{"formula": "O3≡Ge• dangling bond near the GeO₂/Ge(001) interface", "case": "3.7 Å into the amorphous GeO2 from interface 2, total charge 0, reaction: Ge-H + H′2 → Ge-H′ + HH′", "xc": "HSE06 + transition-state theory with a kT/h prefactor", "remark": "one path at one site in one model; not checked against measurements", "log10 of the ZPE-corrected forward rate constant in s⁻¹ at 125 °C": -28.7, "log10 of the ZPE-corrected forward rate constant in s⁻¹ at 400 °C": -11.5}
{"formula": "V_O defect in the interface region of a-HfO₂ on a-InGa₃Zn₂O₈", "case": "1.4 Å into the amorphous InGa3Zn2O8 from interface 1, total charge +2, reaction: H in the O vacancy + H on a nearby anion → the vacancy + H2", "xc": "HISS + transition-state theory with a kT/h prefactor", "remark": "one path at one site in one model; not checked against measurements", "log10 of the ZPE-corrected forward rate constant in s⁻¹ at 125 °C": 5.0, "log10 of the ZPE-corrected forward rate constant in s⁻¹ at 400 °C": 8.5, "log10(k_reverse [s⁻¹]) at 125 °C, incl. ZPE": 4.5, "log10(k_reverse [s⁻¹]) at 400 °C, incl. ZPE": 8.2}
{"formula": "threefold-coordinated N with a dangling bond (bonded to three Ga) near the Al2SiO5/GaN(0001) interface", "case": "1.0 Å into the GaN from interface 2, the N face, (000-1), of GaN against Al2SiO5, total charge 0, reaction: N• + H2 → N-H + H", "xc": "RPBE + transition-state theory with a kT/h prefactor", "remark": "one path at one site in one model; not checked against measurements", "log10 of the ZPE-corrected forward rate constant in s⁻¹ at 125 °C": 10.8, "log10 of the ZPE-corrected forward rate constant in s⁻¹ at 400 °C": 11.9, "log10(k_reverse [s⁻¹]) at 125 °C, incl. ZPE": 6.8, "log10(k_reverse [s⁻¹]) at 400 °C, incl. ZPE": 9.5}
{"formula": "threefold-coordinated N with a dangling bond (bonded to three Ga) near the Al2O3/Al0.25Ga0.75N(0001) interface", "case": "1.0 Å into the Al0.25Ga0.75N from interface 2, the N face, (000-1), of Al0.25Ga0.75N against Al2O3, total charge 0, reaction: N-H + H′2 → N-H′ + HH′", "xc": "r2SCAN + transition-state theory with a kT/h prefactor", "remark": "one path at one site in one model; not checked against measurements", "log10 of the ZPE-corrected forward rate constant in s⁻¹ at 125 °C": -10.4, "log10 of the ZPE-corrected forward rate constant in s⁻¹ at 400 °C": -0.7, "log10(k_reverse [s⁻¹]) at 125 °C, incl. ZPE": -10.4, "log10(k_reverse [s⁻¹]) at 400 °C, incl. ZPE": -0.7}